Computed values

crystal	space group	case	theory	remark	result
Ta3N5	Cmcm	Re substituting for Ta (site 2 of 2), 1 in 18	DFT-PBEsol	doubtful: the moment doesn't fit the electron count, so bands are partly filled on this k-mesh	calculated widest gap near the Fermi level 0.720 eV; calculated gap between filled and empty levels 0.000 eV
MnPd2Ga	I4/mmm	(100) surface, 5.9 Å film	DFT-r2SCAN	-	mean distance to the nearest neighbour 2.606 Å; distance between the film's outermost nuclei 4.260 Å; shortest distance between two atoms 2.566 Å